Task: estimate the r2SCAN+U+rVV10 result for InCrF6 (C2/m).
Answer: electrons per atom (filled shells, F 2p) 5.6 and band centre from the valence band top (filled shells, F 2p) -3.52 eV

Task: estimate the DFT-r2SCAN result for PtPdRh$_6$ (P4/mmm, No. 123).
Answer: resistivity times mean free path along worst axis 4.46 ×10⁻¹⁶ Ω m²

Q: What does DFT-r2SCAN give for U$_4$C$_2$N (R-3m, No. 166)?
A: The energy of formation is -0.61 eV/atom.

Task: estimate the DFT-r2SCAN result for anhydrite II (CaSO$_4$).
Answer: electron mass (along a) 0.49 m_e, electron mass (along c) 0.55 m_e and electron mass (along b) 0.57 m_e

Task: estimate the DFT-r2SCAN result for Zr$_4$AmGd$_3$O$_{14}$ (R-3m, No. 166).
Answer: mean electron mass 12.00 m_e

Q: What does DFT-r2SCAN give for Al$_2$MgLa$_2$ (Cmmm, No. 65)?
A: The unscreened plasma energy of free electrons is 3.01 eV, the least unscreened plasma energy over polarisations is 2.67 eV, the lowest plasmon is 12.24 eV, the plasmonic quality −ε1/ε2 at 633 nm is 0.11, the sunlight absorbed by an opaque piece is 43 % and the daylight through a 10 nm film is 23 %.

Task: estimate the DFT-r2SCAN result for ScPtSi (P-62m).
Answer: resistivity times mean free path along worst axis 24.4 ×10⁻¹⁶ Ω m²

Task: estimate the DFT-r2SCAN result for Zn$_4$Ca$_3$Sr (P4/mmm, No. 123).
Answer: elastic constant (C11) 69.7 GPa, elastic constant (C12) 8.5 GPa, elastic constant (C13) 23.8 GPa, elastic constant (C33) 53.1 GPa, elastic constant (C44) 26.4 GPa and elastic constant (C66) 15.1 GPa

Q: What does DFT-HSE06 give for BiScO3 (R-3)?
A: The calculated band gap is 3.42 eV.

Q: What does DFT-r2SCAN give for Al$_6$PdZr$_2$ (P-3m1, No. 164)?
A: The field gradient Vzz (Zr) is 2.37 ×10²¹ V/m², the field gradient's asymmetry (Zr) is 0.00, the quadrupole coupling size (Zr) is 10.1 MHz, the highest NQR line (Zr) is 3.03 MHz, the field gradient Vzz (Pd) is 2.55 ×10²¹ V/m² and the field gradient's asymmetry (Pd) is 0.00.

Task: estimate the r2SCAN shifted to the HSE06 gap result for Au$_2$O$_3$ (Fdd2, No. 43).
Answer: refractive index at long wavelengths 2.65, electronic permittivity 7.01, refractive index at 589 nm 2.85, birefringence at long wavelengths 0.408, birefringence at 589 nm 0.488 and onset of direct absorption at 1 per μm 2.84 eV

Task: estimate the DFT-r2SCAN result for NiMgAs (Pnma, No. 62).
Answer: reflectance (450 nm) 44 %, reflectance (550 nm) 39 %, reflectance (633 nm) 35 % and reflectance (650 nm) 34 %

Q: What does DFT-r2SCAN give for Sn$_2$Au$_4$CuSr (R-3m, No. 166)?
A: The volume is 21.8 Å³/atom.

Task: estimate the DFT-r2SCAN result for ZnSi$_{23}$ (Pm-3n, No. 223).
Answer: bulk modulus 82 GPa

Task: estimate the DFT-r2SCAN result for PdRh$_2$Hf (P4/mmm, No. 123).
Answer: absorption of a small sphere in water (400 to 700 nm) 9.3 μm²/μm³ and absorption of a small sphere in water (700 to 1350 nm) 5.6 μm²/μm³

Task: estimate the DFT-r2SCAN result for SnPd$_6$Ba$_2$Sb (C2/m, No. 12).
Answer: field gradient Vzz (Ba) 4.36 ×10²¹ V/m², field gradient's asymmetry (Ba) 0.31, quadrupole coupling size (Ba) 24.9 MHz, highest NQR line (Ba) 12.6 MHz, field gradient Vzz (Sn) -19.3 ×10²¹ V/m² and field gradient's asymmetry (Sn) 0.53

Q: What does DFT-r2SCAN give for the 119Sn Mössbauer spectrum of MgIn2Sn5 (Imm2)?
A: The mean isomer shift against CaSnO3 or SnO2 is 2.82 mm/s.

Task: estimate the DFT-r2SCAN result for ZnGeAsP (Cc, No. 9).
Answer: elastic constant (C44) 63.9 GPa, elastic constant (C55) 64.0 GPa, elastic constant (C66) 35.0 GPa, elastic constant (C15) -0.5 GPa, elastic constant (C25) 0.9 GPa and elastic constant (C35) -0.6 GPa

Task: estimate the DFT-r2SCAN result for GaIr$_2$Sc$_6$ (Immm, No. 71).
Answer: colour CIELAB (L*) 77, colour CIELAB (a*) 0.00, colour CIELAB (b*) 4 and colour CIELAB (C*) 4

Task: estimate the DFT-r2SCAN result for Ni$_3$HfSc$_2$ (Cmmm, No. 65).
Answer: elastic constant (C44) 41.8 GPa, elastic constant (C55) 52.7 GPa and elastic constant (C66) 44.9 GPa

Q: What does r2SCAN+rVV10 give for C$_{24}$H$_{20}$CdN$_{10}$O$_6$ (P-1, No. 2)?
A: The distance to the next valence band is 0.47 eV.

Q: What does DFT-r2SCAN give for Cm$_2$O$_2$(CO$_3$) (Cmcm, No. 63)?
A: The nearest neighbours (C–O) is 1.27 Å and the nearest neighbours (Cm–O) is 2.36 Å.

Task: estimate the DFT-r2SCAN result for InPtTm (P-62m, No. 189).
Answer: states at the Fermi level per eV per atom of its element (Tm 5d) 0.94, states at the Fermi level per eV per atom of its element (Pt 5d) 0.23, states at the Fermi level per eV per atom of its element (In 5s) 0.024 and states at the Fermi level per eV per atom of its element (In 5p) 0.75

Q: What does DFT-r2SCAN give for Zn$_3$Pd$_4$La$_2$ (Cmce, No. 64)?
A: The calculated band gap is 0.00 eV.

Q: What does DFT-r2SCAN give for Bi2Ti2O7 (Fd-3m)?
A: The elastic constant (C11) is 308 GPa, the elastic constant (C12) is 131 GPa and the elastic constant (C44) is 76.8 GPa.

Q: What does DFT-r2SCAN give for BiTeO$_4$ (Cc, No. 9)?
A: The hole mass (at 4° from a) is 0.86 m_e, the hole mass (along b) is 2.6 m_e and the hole mass (at 4° from the normal to the ab plane) is 4.2 m_e.

Task: estimate the DFT-r2SCAN result for RbNaCa2Nb4O13 (P4/mmm).
Answer: mean electron mass 0.46 m_e

Task: estimate the r2SCAN + SOC result for Cu2MgSiSe2S2 (C2).
Answer: r2SCAN gap with the coupling 1.67 eV

Q: What does r2SCAN+U give for FeMn$_2$BaSi$_2$O$_9$ (C2, No. 5)?
A: The shear modulus is 46.6 GPa, the Young's modulus is 123 GPa, the Poisson ratio is 0.32, the density is 4.42 g/cm³, the hydrostatic bulk modulus is 104 GPa and the universal anisotropy index is 1.2.

Q: What does DFT-r2SCAN give for PuCaRa$_2$O$_6$ (C2/m, No. 12)?
A: The volume is 16.7 Å³/atom.

Task: estimate the DFT-r2SCAN result for GaPt$_2$Ge (Pmmn, No. 59).
Answer: reflectance (450 nm) 52 %, reflectance (550 nm) 57 %, reflectance (633 nm) 55 % and reflectance (650 nm) 55 %

Task: estimate the r2SCAN+U result for K$_4$Fe$_4$P$_5$O$_{20}$ (Cc, No. 9).
Answer: energy above hull 0.0 meV/atom and density 3.14 g/cm³